Computed values

r2SCAN+rVV10 gives orthorhombic Se<sub>5</sub>V (space group Cmcm) an exfoliation energy normalised by in-plane area of 17.39 meV Å⁻².
r2SCAN+rVV10 predicts that trigonal Sb<sub>2</sub>Se<sub>3</sub> (space group P-3m1) has an exfoliation energy normalised by in-plane area of 19.7 meV Å⁻² and an exfoliation energy E<sub>exf</sub> (dispersion term omitted) of 4.07 meV Å⁻².